DFT results

With DFT (r2SCAN), we obtain for a Ga atom (bonded to 4 O; 3.75 Å from the defect) at an O vacancy (charge 0; the missing O was bonded to 3 Ga; nearest metals Ga at 1.5 Å, Ga at 1.6 Å, Ga at 2.2 Å, Ga at 3.4 Å and Ga at 3.7 Å) in amorphous gallium-zinc oxide (5:1 Ga:Zn) (remark: not checked against measurements; a learned potential made the glass; with the core hole its sign may differ) an initial-state Ga 1s binding-energy shift (relative to its element's mean in the defect-free film) of 0.23 eV and an initial-state Ga 1s binding-energy shift (relative to the same atom without the defect) of -0.05 eV.
Calculations on a Ga atom (bonded to 5 O; 3.73 Å from the defect) at an O vacancy (charge 0; the missing O was bonded to 1 Ga and 3 Zn; nearest metals Ga at 1.6 Å, Zn at 1.8 Å, Zn at 2.5 Å, Zn at 2.7 Å and Ga at 3.6 Å) in amorphous gallium-zinc oxide (1:1 Ga:Zn) with DFT (r2SCAN) (remark: not checked against measurements; a learned potential made the glass; with the core hole its sign may differ) yield an initial-state Ga 1s binding-energy shift (relative to its element's mean in the defect-free film) of -0.07 eV and an initial-state Ga 1s binding-energy shift (relative to the same atom without the defect) of -0.10 eV.
With DFT (r2SCAN), we obtain for a Ga atom (bonded to 4 O; 3.85 Å from the defect) at interstitial H (charge -1; as a hydroxyl; nearest metals Zn at 2.5 Å, Zn at 2.5 Å, Zn at 3.2 Å, Ga at 3.6 Å and In at 3.6 Å) in low-density amorphous InGaZnO4 (4.75 g/cm³) (remark: not checked against measurements; a learned potential made the glass; metals trap two of the electrons, and in HSE06 such forms are almost never as stable as charge +1; without the cell's charged background, about 0.2 eV higher per unit of positive charge; with the core hole its sign may differ) an initial-state Ga 1s binding-energy shift (relative to its element's mean in the defect-free film) of -0.21 eV and an initial-state Ga 1s binding-energy shift (relative to the same atom without the defect) of -0.19 eV.
Calculations on a Ga atom (bonded to 6 O; to 5 O without the defect; 2.58 Å from the defect) at interstitial H (charge -1; as a hydroxyl; nearest metals Ga at 2.4 Å, Ga at 2.4 Å, Ga at 2.6 Å, In at 2.9 Å and In at 3.1 Å) in amorphous indium-gallium oxide (1:1 In:Ga) with DFT (r2SCAN) (remark: not checked against measurements; a learned potential made the glass; it may ionize in a larger cell; metals trap two of the electrons, and in HSE06 such forms are almost never as stable as charge +1; includes a lasting rearrangement of the glass; without the cell's charged background, about 0.2 eV higher per unit of positive charge; with the core hole its sign may differ) yield an initial-state Ga 1s binding-energy shift (relative to its element's mean in the defect-free film) of -0.04 eV and an initial-state Ga 1s binding-energy shift (relative to the same atom without the defect) of -0.34 eV.
With DFT (r2SCAN), we obtain for a Ga atom (bonded to 4 O; to 5 O without the defect; 2.17 Å from the defect) at an O vacancy holding two H (charge +2; as one H on metal and a hydroxyl; the missing O was bonded to 4 Ga; nearest metals Ga at 1.8 Å, Ga at 2.0 Å, Ga at 2.2 Å, Ga at 2.2 Å and Ga at 3.3 Å) in amorphous In-Ga oxide (In:Ga = 1:2) (remark: not checked against measurements; a learned potential made the glass; without the cell's charged background, about 0.2 eV higher per unit of positive charge; with the core hole its sign may differ) an initial-state Ga 1s binding-energy shift (relative to its element's mean in the defect-free film) of 0.17 eV and an initial-state Ga 1s binding-energy shift (relative to the same atom without the defect) of 0.46 eV.
Calculations on a Ga atom (bonded to 5 O; 2.51 Å from the defect) at interstitial H (charge -1; as a hydroxyl; nearest metals Ga at 2.5 Å, Ga at 2.5 Å, Ga at 2.8 Å, Ga at 3.0 Å and Ga at 3.0 Å) in amorphous-phase Ga2O3 with DFT (r2SCAN) (remark: not checked against measurements; a learned potential made the glass; metals trap two of the electrons, and in HSE06 such forms are almost never as stable as charge +1; includes a lasting rearrangement of the glass; without the cell's charged background, about 0.2 eV higher per unit of positive charge; with the core hole its sign may differ) yield an initial-state Ga 1s binding-energy shift (relative to its element's mean in the defect-free film) of -0.27 eV and an initial-state Ga 1s binding-energy shift (relative to the same atom without the defect) of -0.19 eV.
With DFT (r2SCAN), we obtain for a Ga atom (bonded to 4 O; 2.51 Å from the defect) at interstitial H (charge -1; as a hydroxyl; nearest metals Ga at 2.4 Å, Ga at 2.5 Å, Ga at 2.5 Å, Ga at 2.7 Å and In at 3.3 Å) in amorphous indium gallium zinc oxide with an atomic ratio of In:Ga:Zn = 1:3:2 (remark: not checked against measurements; a learned potential made the glass; it may ionize in a larger cell; metals trap two of the electrons, and in HSE06 such forms are almost never as stable as charge +1; without the cell's charged background, about 0.2 eV higher per unit of positive charge; with the core hole its sign may differ) an initial-state Ga 1s binding-energy shift (relative to its element's mean in the defect-free film) of 0.17 eV and an initial-state Ga 1s binding-energy shift (relative to the same atom without the defect) of 0.26 eV.
Calculations on a Ga atom (bonded to 5 O; 2.29 Å from the defect) at interstitial H (charge -1; as a hydroxyl; nearest metals Ga at 2.3 Å, Zn at 2.4 Å, Zn at 2.5 Å, Zn at 2.5 Å and In at 3.1 Å) in amorphous indium gallium zinc oxide with an atomic ratio of In:Ga:Zn = 1:1:2 with DFT (r2SCAN) (remark: not checked against measurements; a learned potential made the glass; it may ionize in a larger cell; metals trap two of the electrons, and in HSE06 such forms are almost never as stable as charge +1; without the cell's charged background, about 0.2 eV higher per unit of positive charge; with the core hole its sign may differ) yield an initial-state Ga 1s binding-energy shift (relative to its element's mean in the defect-free film) of -0.10 eV and an initial-state Ga 1s binding-energy shift (relative to the same atom without the defect) of 0.27 eV.
With DFT (r2SCAN), we obtain for a Ga atom (bonded to 4 O; 3.86 Å from the defect) at an O vacancy holding one H (charge -1; as H on metal; the missing O was bonded to 2 In and 1 Ga; nearest metals In at 1.9 Å, Ga at 2.1 Å, In at 2.3 Å, Zn at 2.7 Å and Zn at 3.2 Å) in amorphous In-Ga-Zn oxide (In:Ga:Zn = 2:1:1) (remark: not checked against measurements; a learned potential made the glass; it may ionize in a larger cell; metals trap two of the electrons, and in HSE06 such forms are almost never as stable as charge +1; without the cell's charged background, about 0.2 eV higher per unit of positive charge; with the core hole its sign may differ) an initial-state Ga 1s binding-energy shift (relative to its element's mean in the defect-free film) of 0.12 eV and an initial-state Ga 1s binding-energy shift (relative to the same atom without the defect) of -0.11 eV.
Calculations on a Ga atom (bonded to 4 O; to 6 O without the defect; 2.14 Å from the defect) at an O vacancy holding one H (charge +1; as H on metal; the missing O was bonded to 2 In, 1 Ga and 1 Zn; nearest metals In at 2.1 Å, Ga at 2.1 Å, In at 2.2 Å, Zn at 2.4 Å and Zn at 3.4 Å) in amorphous indium gallium zinc oxide with an atomic ratio of In:Ga:Zn = 4:1:1 with DFT (r2SCAN) (remark: not checked against measurements; a learned potential made the glass; without the cell's charged background, about 0.2 eV higher per unit of positive charge; with the core hole its sign may differ) yield an initial-state Ga 1s binding-energy shift (relative to its element's mean in the defect-free film) of 0.50 eV and an initial-state Ga 1s binding-energy shift (relative to the same atom without the defect) of 0.64 eV.
Calculations on a Ga atom (bonded to 4 O; 3.31 Å from the defect) at an O vacancy (charge 0; the missing O was bonded to 2 In and 1 Ga; nearest metals In at 1.8 Å, In at 2.3 Å, Ga at 2.6 Å, Ga at 3.0 Å and Ga at 3.3 Å) in amorphous indium gallium zinc oxide with an atomic ratio of In:Ga:Zn = 3:2:1 with DFT (r2SCAN) (remark: not checked against measurements; a learned potential made the glass; it may ionize in a larger cell; with the core hole its sign may differ) yield an initial-state Ga 1s binding-energy shift (relative to its element's mean in the defect-free film) of 0.29 eV and an initial-state Ga 1s binding-energy shift (relative to the same atom without the defect) of 0.02 eV.
With DFT (r2SCAN), we obtain for a Ga atom (bonded to 5 O; 3.98 Å from the defect) at an O vacancy holding two H (charge +2; as one H on metal and a hydroxyl; the missing O was bonded to 2 In, 1 Ga and 1 Zn; nearest metals Zn at 2.0 Å, Ga at 2.1 Å, In at 2.5 Å, In at 2.9 Å and Ga at 3.2 Å) in amorphous indium gallium zinc oxide with an atomic ratio of In:Ga:Zn = 1:2:1 (remark: not checked against measurements; a learned potential made the glass; without the cell's charged background, about 0.2 eV higher per unit of positive charge; with the core hole its sign may differ) an initial-state Ga 1s binding-energy shift (relative to its element's mean in the defect-free film) of 0.16 eV and an initial-state Ga 1s binding-energy shift (relative to the same atom without the defect) of 0.15 eV.
With DFT (r2SCAN), we obtain for a Ga atom (bonded to 4 O and 1 H; to 5 O without the defect; 1.73 Å from the defect) at an O vacancy holding two H (charge 0; as two H on metals; the missing O was bonded to 1 In, 1 Ga and 2 Zn; nearest metals Zn at 1.9 Å, Ga at 1.9 Å, Zn at 2.2 Å, In at 2.8 Å and Ga at 3.4 Å) in amorphous indium gallium zinc oxide with an atomic ratio of In:Ga:Zn = 3:1:2 (remark: not checked against measurements; a learned potential made the glass; with the core hole its sign may differ) an initial-state Ga 1s binding-energy shift (relative to its element's mean in the defect-free film) of 0.18 eV and an initial-state Ga 1s binding-energy shift (relative to the same atom without the defect) of -0.19 eV.
Calculations on a Ga atom (neighbours O at 1.83, 1.83 and 1.85 Å; H at 1.69 Å; nearest metal Zn at 2.91 Å; 1.69 Å from the defect) at an O vacancy holding two H (charge +2; as one H on metal and a hydroxyl; the missing O was bonded to 1 Ga and 2 Zn; nearest metals Ga at 1.8 Å, Zn at 1.9 Å, Zn at 2.9 Å, Ga at 3.3 Å and Zn at 3.4 Å) in amorphous indium gallium zinc oxide with an atomic ratio of In:Ga:Zn = 1:1:4 with DFT (r2SCAN) (remark: not checked against measurements; a learned potential made the glass; without the cell's charged background, about 0.2 eV higher per unit of positive charge; with the core hole its sign may differ) yield an initial-state Ga 1s binding-energy shift (relative to its element's mean in the defect-free film) of 0.71 eV and an initial-state Ga 1s binding-energy shift (relative to the same atom without the defect) of 0.63 eV.
With DFT (r2SCAN), we obtain for a Ga atom (bonded to 4 O; 2.62 Å from the defect) at an O vacancy (charge 0; the missing O was bonded to 2 In, 1 Ga and 1 Zn; nearest metals In at 1.7 Å, Zn at 1.9 Å, In at 2.5 Å, Ga at 2.6 Å and Zn at 3.5 Å) in amorphous In-Ga-Zn oxide (In:Ga:Zn = 4:2:3) (remark: not checked against measurements; a learned potential made the glass; it may ionize in a larger cell; with the core hole its sign may differ) an initial-state Ga 1s binding-energy shift (relative to its element's mean in the defect-free film) of -0.15 eV and an initial-state Ga 1s binding-energy shift (relative to the same atom without the defect) of 0.21 eV.
With DFT (r2SCAN), we obtain for a Ga atom (bonded to 4 O; 3.62 Å from the defect) at an O vacancy (charge 0; the missing O was bonded to 1 In and 3 Zn; nearest metals Zn at 1.5 Å, Zn at 1.6 Å, In at 2.0 Å, Zn at 3.1 Å and Ga at 3.6 Å) in amorphous In-Ga-Zn oxide (In:Ga:Zn = 2:1:2) (remark: not checked against measurements; a learned potential made the glass; with the core hole its sign may differ) an initial-state Ga 1s binding-energy shift (relative to its element's mean in the defect-free film) of -0.07 eV and an initial-state Ga 1s binding-energy shift (relative to the same atom without the defect) of -0.07 eV.
Calculations on a Ga atom (neighbours O at 1.83, 1.84 and 1.88 Å; H at 1.56 Å; nearest metal Ga at 2.96 Å; 1.56 Å from the defect) at interstitial H (charge -1; as H on metal; nearest metals Ga at 1.6 Å, Ga at 2.1 Å, Ga at 2.9 Å, Zn at 3.1 Å and Zn at 3.2 Å) in amorphous Ga-Zn oxide (Ga:Zn = 2:1) with DFT (r2SCAN) (remark: not checked against measurements; a learned potential made the glass; usually not the lowest form at this charge; includes a lasting rearrangement of the glass; without the cell's charged background, about 0.2 eV higher per unit of positive charge; with the core hole its sign may differ) yield an initial-state Ga 1s binding-energy shift (relative to its element's mean in the defect-free film) of -0.26 eV and an initial-state Ga 1s binding-energy shift (relative to the same atom without the defect) of -0.31 eV.
Calculations on a Ga atom (bonded to 4 O; 3.85 Å from the defect) at an O vacancy (charge +2; the missing O was bonded to 1 Ga and 3 Zn; nearest metals Zn at 2.2 Å, Ga at 2.5 Å, Zn at 2.6 Å, Zn at 2.7 Å and Zn at 3.4 Å) in amorphous indium gallium zinc oxide with an atomic ratio of In:Ga:Zn = 1:3:6 with DFT (r2SCAN) (remark: not checked against measurements; a learned potential made the glass; without the cell's charged background, about 0.2 eV higher per unit of positive charge; with the core hole its sign may differ) yield an initial-state Ga 1s binding-energy shift (relative to its element's mean in the defect-free film) of 0.59 eV and an initial-state Ga 1s binding-energy shift (relative to the same atom without the defect) of 0.00 eV.
With DFT (r2SCAN), we obtain for a Ga atom (neighbours O at 1.85, 1.86, 1.86 and 1.86 Å; nearest metal Zn at 2.99 Å; 2.24 Å from the defect) at an O vacancy (charge +2; the missing O was bonded to 1 In, 2 Ga and 1 Zn; nearest metals Ga at 1.9 Å, Ga at 2.2 Å, Zn at 2.3 Å, In at 2.7 Å and Ga at 3.0 Å) in amorphous In-Ga-Zn oxide (In:Ga:Zn = 2:3:1) (remark: not checked against measurements; a learned potential made the glass; without the cell's charged background, about 0.2 eV higher per unit of positive charge; with the core hole its sign may differ) an initial-state Ga 1s binding-energy shift (relative to its element's mean in the defect-free film) of 0.71 eV and an initial-state Ga 1s binding-energy shift (relative to the same atom without the defect) of 0.67 eV.
Calculations on a Ga atom (bonded to 4 O; 3.25 Å from the defect) at interstitial H (charge -1; as H on metal; nearest metals In at 1.9 Å, In at 2.0 Å, In at 2.4 Å, Ga at 2.7 Å and Ga at 3.2 Å) in amorphous indium-gallium oxide (2:1 In:Ga) with DFT (r2SCAN) (remark: not checked against measurements; a learned potential made the glass; usually not the lowest form at this charge; without the cell's charged background, about 0.2 eV higher per unit of positive charge; with the core hole its sign may differ) yield an initial-state Ga 1s binding-energy shift (relative to its element's mean in the defect-free film) of -0.56 eV and an initial-state Ga 1s binding-energy shift (relative to the same atom without the defect) of -0.22 eV.
Calculations on a Ga atom (bonded to 4 O; 3.22 Å from the defect) at interstitial H (charge +1; as a hydroxyl; nearest metals In at 2.6 Å, In at 2.8 Å, In at 2.9 Å, In at 3.0 Å and Ga at 3.1 Å) in amorphous indium gallium zinc oxide with an atomic ratio of In:Ga:Zn = 2:2:1 with DFT (r2SCAN) (remark: not checked against measurements; a learned potential made the glass; without the cell's charged background, about 0.2 eV higher per unit of positive charge; with the core hole its sign may differ) yield an initial-state Ga 1s binding-energy shift (relative to its element's mean in the defect-free film) of 0.01 eV and an initial-state Ga 1s binding-energy shift (relative to the same atom without the defect) of 0.16 eV.